Computed values

formula  theory  remark  total thermal conductivity κ_tot at T = 300 K [W/(m K)]  electronic contribution to the thermal conductivity at 300 K [W/(m K)]  phonon thermal conductivity at 300 K [W/(m K)]
amorphous Zr32Cu31Ta19P18  r2SCAN  a learned potential made the glass; this method failed its lab check  4.12  3.61  0.51
amorphous W50N30Si20  r2SCAN  a learned potential made the glass; this method failed its lab check  2.98  2.54  0.44
Zr-Cu-Al-Ni glass (35 at.% Cu, 15 at.% Al and 10 at.% Ni, balance Zr)  r2SCAN  a learned potential made the glass; this method failed its lab check  4.60  4.03  0.57
Zr-Si glass (36 at.% Si, balance Zr)  r2SCAN  a learned potential made the glass; this method failed its lab check  3.95  3.45  0.50